First-principles data

Within DD-PBE0 on HSE06 geometries, a Mg–Zn defect pair (Mg<sub>Al</sub>–Zn<sub>Al</sub>) in α-aluminum oxide in R-3c (charge +1, spin 3/2, about C1 symmetry, nucleus: Mg with 6 O at 1.93 to 2.33 Å, part of the defect, 2.33 Å from the atom with the most spin) is found to have a C<sub>Q</sub>(²⁵Mg) of 12.7 MHz and an atomic spin population (Voronoi partitioning) of 0.005 electrons.
Within PBEsol on HSE06 geometries, N on O's site next to N on O's site in MgO in Fm-3m (charge +2, spin 1, about D2h symmetry, nucleus: Mg with 5 O at 2.03 to 2.11 Å and 1 N at 2.34 Å, 2.34 Å from the atom with the most spin, mean of 4 alike) is found to have a C<sub>Q</sub>(²⁵Mg) of 4.00 MHz and an atomic spin population (Voronoi partitioning) of 0.028 electrons.